Task: estimate the PBEsol on r2SCAN geometries result for Ir dissolved in Ru₂Al₃ (I4/mmm) (Δμi ≤ 0 and vacancy E_f ≥ 0 as the only bounds on the rich limits, no limits from other compounds) (remark: the same calculation in r2SCAN missed its lab check; this route is in doubt).
Answer: Ru-rich equilibrium activation enthalpy of diffusion via V_Al, with its most stable site as the zero of energy 4.15 eV and equilibrium activation energy Q for diffusion via Al vacancies in the Al-rich limit, measured from its lowest-energy site 8.07 eV

Task: estimate the optB86b-vdW on r2SCAN geometries result for Cu dissolved in RhAl (Pm3̄m) (Δμi ≤ 0 and vacancy E_f ≥ 0 as the only bounds on the rich limits, no limits from other compounds) (remark: the same calculation in r2SCAN missed its lab check).
Answer: Rh-rich equilibrium activation enthalpy of diffusion via V_Al, with its most stable site as the zero of energy 2.37 eV and equilibrium activation energy Q for diffusion via Al vacancies in the Al-rich limit, measured from its lowest-energy site 4.95 eV